DFT results

r²SCAN predicts that a N-for-O substitution (N_O) (next to 1 Si) in ordered Sn0.25Ge0.25Si0.5O2 [P-4] (1 of 16 replaced) has a M_tot per cell of 1 μ_B and a maximum spin magnetic moment on a single atom of 0.653 μ_B.
r²SCAN gives Al substituting for In in Hf3InN2 [P63/mmc] (1 in 6) an average DOS within approximately ±0.4 eV of the Fermi level of 0.402 states/eV per atom.
LDA predicts that a neutral Se monovacancy (V_Se) in Br1 Cr1 Se1 [P3m1] (supercell of 27 atoms) has a M_tot per cell of 29 μ_B and a maximum spin magnetic moment on a single atom of 3.830 μ_B.
r²SCAN gives the (1 0 0) beta-MoB surface (6.3 Å thin film) an average distance from each atom to its closest neighbor of 2.027 angstrom, a film thickness (nucleus to nucleus) of 4.670 angstrom and a minimum interatomic distance of 1.779 angstrom.
PET-OMAD-S (machine-learned potential) gives the (010) surface of RuRhPtAl3 [Amm2] (8.3 Å film) a surface energy per unit area of 2.04 J m⁻².
rVV10 gives a Zn-for-Mn substitution (Zn_Mn) in L21 Co2MnGa (1 of 8 replaced) (remark: doubtful: it includes the strain energy of another functional's geometry) a ΔE_sub of 0.66 eV.
rMS-RPBEl gives a neutral Sr monovacancy (V_Sr) in Ni1 Si1 Sr1 [P4/nmm] (supercell of 24 atoms) an average DOS within approximately ±0.4 eV of the Fermi level of 0.699 states/eV per atom.
rVV10 predicts that a freestanding sheet of Mg1 Mo1 O6 Te1 [P2_12_12] (1L) has an electron affinity χ of 5.05 eV.
r2SCAN+D3(BJ)-ATM+SOC gives a freestanding sheet of Ca1 I1 Mg1 Sb1 [R-3m] (1L) a formation enthalpy of -1.31 eV/atom.
r2SCAN+D3(BJ) gives S2 Se1 Y4 [R-3m] a mean atomic volume of 23.8 A^3/atom.
GGA-PBEsol gives a Mg-for-Ga substitution (Mg_Ga) (site 2 of 3) in Al1 Ga2 Sb3 [Pmm2] (12.5% Mg doping) a computed maximum gap around the Fermi energy of 0.232 eV and a computed E_LUMO − E_HOMO of 0.000 eV.
GGA-PBEsol predicts that the (0001) In3 Pt2 surface [P-3m1] (16.6 Å thin film) (remark: doubtful) has a WF of 4.15 eV.
HSE12 gives Hf1 Mg3 N6 Ti2 [C2/m] (remark: doubtful) an electron effective mass m* of 0.41 m_e.
PBEsol+DMFT gives Ag1 Au9 Mn2 [P4/mmm] (remark: not the ground state) a largest screened d-shell local moment in the paramagnetic phase of 3.941 μ_B and a largest instantaneous d-shell magnetic moment of 4.008 μ_B.
GGA-PBEsol gives B1 Ga4 P5 [R3m] an elastic tensor component C13 of 45.71 GPa, an elastic tensor component C33 of 210.0 GPa, an elastic tensor component C44 of 53.03 GPa, a VRH Poisson's ratio of 0.243, a Vickers hardness (empirical model) of 8.755 GPa and a speed of sound (longitudinal, polycrystalline) of 6.519 km/s.
r²SCAN gives In2 Pd9 Ta1 [I4/mmm] an average DOS within approximately ±0.4 eV of the Fermi level of 0.361 states/eV per atom.
MACE-MPA-0+D3(BJ) (machine-learned potential) gives a neutral P vacancy (site 1 of 3) in In2Ga3P5 [C2] (30-atom cell, from the pure elements) a formation energy E_f of 1.97 eV.
HSE gives AgZn2Ga [P4/mmm] an average DOS within approximately ±0.2 eV of the Fermi level of 0.224 states/eV per atom.
rev-vdW-DF2 predicts that TaSn3Te6Se2 [Pm] (remark: doubtful) has a power reflection coefficient at 589 nm of 43.67 % and a real refractive index (589 nm) of 2.958.
GGA-PBEsol gives BaCaPt2Ga2 [P-3m1] a formation enthalpy of -0.80 eV/atom.
SevenNet-l3i5 (machine-learned potential) predicts that Fe1 Pd1 Si2 Y1 [I-4m2] has a mean atomic volume of 16.0 A^3/atom.
HSE predicts that Al1 Pt6 Ta1 [P4/mmm] has an average DOS within approximately ±0.4 eV of the Fermi level of 0.168 states/eV per atom.
HSE12s gives the (11-20) ordered Rb0.5K0.5AgTe surface [P-3m1] (7.1 Å thin film) a computed electronic band gap of 2.23 eV.
r²SCAN gives the (1 0 0) Hf1 O6 Ta1 V1 surface [P4_2nm] (4.7 Å thin film) an electron affinity χ of 4.12 eV.
HSE gives the (0 0 1) F5 Rb2 Sb1 surface [Cmcm] (10.2 Å thin film) an electron affinity χ of 1.32 eV.
HSE predicts that Cs2 O4 U1 [I4/mmm] has a mean atomic volume of 20.8 A^3/atom.
vdW-DF-cx gives Si substituting for Pt in A15 Nb3Pt [Pm-3n] (1 in 8) (remark: doubtful: it includes the strain energy of another functional's geometry) a ΔE_sub of -0.36 eV.
HISS predicts that an As-for-Ge substitution (As_Ge) in Ge1 Ni2 [P6_3/mmc] (1 of 12 replaced) has an average DOS within approximately ±0.4 eV of the Fermi level of 0.354 states/eV per atom.
HSE12s gives a Cd-for-Al substitution (Cd_Al) in purple plague (AuAl2) (1 of 16 replaced) an average DOS within approximately ±0.4 eV of the Fermi level of 0.266 states/eV per atom.
r2SCAN+SOC gives the (0 1 0) B1 Cu1 S1 Se1 surface [Cc] (7.2 Å thin film) an electron affinity χ of 3.84 eV.
GGA-PBEsol gives Ca1 Co4 La1 P4 [P4/mmm] a lowest ω_opt(Γ) (< 0 if imaginary) of 101.7 cm^-1.
mBEEF gives As substituting for Al in NiAs-type AlP [P63/mmc] (1 in 18) an average DOS within approximately ±0.4 eV of the Fermi level of 0.139 states/eV per atom.